DFT results

crystal, symmetry, theory, remark, orientationally averaged effective hole mass (harmonic average) [mₑ]
NaPb₂LaTi₄O₁₂, "P-42m, tetragonal", vdW-DF-C09, doubtful, 1.195